DFT results

Formula	Space group	Case	experiment	Theory	Remark	Result
(110) CuRh3Sc4 surface	P4/mmm, #123	4.5 Å film	-	HSE06	-	density of states within about 0.2 eV of the Fermi energy 0.347 states/eV per atom
RhFeSrAs2	I-4m2, #119	neutral rhodium-on-iron antisite, 25-atom cell	-	PBEsol	-	density of states within about 0.4 eV of the Fermi energy 0.537 states/eV per atom
CuCr2Ti2Te8	Imm2, #44	-	-	SevenNet-l3i5 (machine-learned potential)	-	transverse elastic wave velocity in the polycrystal 1.429 km s⁻¹; Θ_D (elastic) 159.4 K
(10-10) SnMnTl2Cl6 surface	R-3, #148	8.6 Å film	-	PBEsol	not the ground state	conduction band minimum below the vacuum level 3.45 eV
Pt3SnZr2Se6Te6	Cm, #8	-	-	rVV10	-	mean separation ⟨d⟩ between platinum and its 6 closest neighbors 2.640 angstrom; mean separation ⟨d⟩ between tin and its 6 closest neighbors 2.791 angstrom
(110) Ru2HfGe surface	Fm-3m, #225	4.4 Å film	-	BLYP	doubtful: it includes the strain energy of another functional's geometry	surface energy σ 1.32 J m⁻²
(010) Cu2NiRh surface	C2/m, #12	6.4 Å film	-	BLYP	doubtful: it includes the strain energy of another functional's geometry	surface energy σ 1.54 J m⁻²
high-temperature BaSiO3	-	germanium replacing silicon, 25% Ge	-	PBEsol	-	computed widest DOS gap near the Fermi level E_F 4.184 eV; computed energy of the lowest unoccupied state relative to the highest occupied state 4.184 eV
Bi2O2S	Pnnm, #58	-	-	HSE06	-	V/N 17.9 Å3/atom
Sn3In3Sr2BaH3	R3, #146	-	-	PET-OMAD-S (machine-learned potential)	-	G_VRH 19.92 GPa; E_Hill 50.39 GPa; maximum phonon frequency at Γ (simulation cell) 1062 cm-1; mixing enthalpy with respect to P3m1 BaInSnH and P3m1 SrInSnH 0.290 meV atom⁻¹; Voigt-Reuss-Hill Poisson ratio ν_VRH 0.265; longitudinal wave speed c_L in a polycrystal 3.287 km s⁻¹
(100) MoTa7 surface	I4/mmm, #139	11.5 Å film	-	TM	-	density of states within about 0.2 eV of the Fermi energy 1.230 states/eV per atom
Zn2MgO3	P-3m1, #164	neutral vacancy on the oxygen sublattice (next to 6 Zn), 24-atom cell, from the pure elements	-	MACE-MPA-0+D3(BJ) (machine-learned potential)	-	energy of formation 4.89 eV
(110) CuPt2Co surface	P4/mmm, #123	5.7 Å film	-	r2SCAN	-	density of states within about 0.2 eV of the Fermi energy 0.675 states/eV per atom; spin polarisation in the vicinity of the Fermi level -44.60 %; maximum atom-resolved spin moment 2.319 μB
Co2NiGe2	Pmma, #51	gold replacing cobalt (10-fold site), 1 in 12	-	PBEsol	-	lattice parameter along the a axis 4.949 angstrom; lattice parameter b 3.791 angstrom; c-axis length 6.665 angstrom; ⟨d_NN⟩ (dopant site, 10-fold coordination) 2.568 angstrom; relative change in mean atomic volume 3.014 %
(100) Sn2Cu surface	Pnma, #62	5.3 Å film	-	HSE06	-	computed band-gap energy 0.00 eV
(10-10) Ag3RhCa4 surface	R-3m, #166	7.3 Å film	-	LDA	-	E_vac − E_F 2.52 eV
(10-10) NiPd5 surface	R32, #155	6.7 Å film	-	r2SCAN	-	mean distance to the closest neighbouring atom 2.571 angstrom; slab thickness between the outermost nuclei 5.426 angstrom; minimum nearest-neighbour distance 2.448 angstrom
Pd3PtSb	C2/m, #12	gold replacing palladium (next to 6 Pd, 1 Pt and 5 Sb), 1 in 18	-	BEEF-vdW	doubtful: it includes the strain energy of another functional's geometry	ΔE_sub 0.61 eV
NiPtTa4	-	(101)-oriented slab, about 8 Å thick, with Pd for the outermost Ni	-	LDA	-	E_vac − E_F 4.35 eV
CuLi6B4O10	P1, #1	neutral vacancy on the oxygen sublattice (site 4 of 10), 42-atom cell, from the pure elements	-	MACE-MPA-0 (machine-learned potential)	-	energy of formation 4.66 eV
Pd4Pt5	I4/mmm	-	-	PBEsol+DMFT	-	maximum long-time d-shell magnetic moment in the paramagnetic phase 0.097 μB; maximum equal-time d-shell moment 0.760 μB; quasiparticle mass renormalization 1.073
AlNi4	Imma, #74	-	-	PET-OMat-S (machine-learned potential)	-	V/N 11.3 Å3/atom
(010) Ga3ZnY4 surface	Imm2, #44	10.7 Å film	-	HSE06	doubtful: it includes the strain energy of another functional's geometry	surface energy σ 1.36 J m⁻²
Hf2O	Pnnm	-	-	N12-SX	-	computed band-gap energy 0.00 eV
PtKRbTe2	Imm2, #44	cesium replacing rubidium, 1 in 8	-	evGW0@r²SCAN	-	computed widest DOS gap near the Fermi level E_F 2.072 eV; computed energy of the lowest unoccupied state relative to the highest occupied state 2.072 eV
Mo3Pb	Pm-3n	-	-	r2SCAN	-	V/N 17.1 Å3/atom
ZnBe2BaB2O6F2	P-3, #147	-	-	PBEsol	-	second-order elastic constant C13 48.59 GPa; second-order elastic constant C33 98.66 GPa; second-order elastic constant C44 41.18 GPa; Voigt-Reuss-Hill Poisson ratio ν_VRH 0.251
Zn2Co3Ge2	-	(0001)-oriented slab, about 13 Å thick (on the ordered crystal's own axes), with Cd for the outermost Zn	-	vdW-DF2	-	density of states within about 0.2 eV of the Fermi energy 0.657 states/eV per atom
Pb5STe4	C2/m, #12	-	-	BEEF-vdW	doubtful: it includes the strain energy of another functional's geometry	formation energy from the elements -0.44 eV/atom
(11-20) rhombohedral USrO4 surface	-	5.8 Å film	-	MVS	-	computed band-gap energy 1.98 eV
(010) In3P2As surface	Cc, #9	18.9 Å film	-	HSE06	-	computed direct band gap 1.430 eV
LiNbO3-type TiMgO3	R3c, #161	-	TiMgO3 (R-3): formation enthalpy -1572.6 kJ/mol, or -3.2597 eV/atom (298.15 K, solution calorimetry)	SevenNet-0+D3(BJ) (machine-learned potential)	-	formation energy from the elements -3.04 eV/atom